Computed values

formula, symmetry, case, functional, highest principal refractive index at 532 nm
Mg2GeO4, Fd-3m, -, "r²SCAN with the gap of HSE06, with independent particles", 1.76
ZnSrOTe, P63mc, "gap: G0W0, wavelength: 532, height: 106", "r²SCAN with the gap of G0W0@r²SCAN, with independent particles", 2.47
La3BiO6, R-3, "gap: own, wavelength: 532, height: 106", "r²SCAN, with independent particles", 2.29
Mg2Ge3O8, P4332, -, "r²SCAN with the gap of HSE06, with independent particles", 1.79
olivine-type SnMg2Se4, -, -, "r²SCAN with the gap of HSE06, with independent particles", 2.98
MgLiAs, F-43m, -, "r²SCAN with the gap of HSE06, with independent particles", 2.99
Ga3AlN4, Pmn21, -, "r²SCAN with the gap of HSE06, with independent particles", 2.25
WMg3N4, Pmn21, -, "r²SCAN with the gap of HSE06, with independent particles", 2.29